vanadium tantalum niobium oxide V2TaNbO8 (No. 12) by GGA-PBEsol (remark: doubtful: it includes the strain energy of another functional's geometry) => energy of formation -2.7 eV per atom
calcium silver arsenide CaAgAs (No. 189) by GGA-PBE (remark: without LO-TO splitting) => top optical phonon 226 cm⁻¹